{"formula": "wurtzite aluminum nitride", "sg": "P6_3mc, No. 186", "case": "pair made of N-site C and Al-site Be (C_N–Be_Al), charge -1, spin 1/2, about C3v symmetry, nucleus: Al with 4 N at 1.89 to 1.93 Å, 2.94 Å from the atom with the most spin", "xc": "DD-PBE0 on HSE06 geometries", "²⁷Al quadrupolar coupling constant [MHz]": 4.04, "∫(ρ↑ − ρ↓) dV over the atom's Voronoi cell [electrons]": 0.005}
{"formula": "sapphire (alumina)", "case": "Al-site Be (Be_Al), charge +1, spin 1, about C1 symmetry, nucleus: Al with 6 O at 1.84 to 2.02 Å, 1.98 Å from the atom with the most spin", "xc": "r2SCAN on HSE06 geometries", "²⁷Al quadrupolar coupling constant [MHz]": 4.43, "∫(ρ↑ − ρ↓) dV over the atom's Voronoi cell [electrons]": -0.011}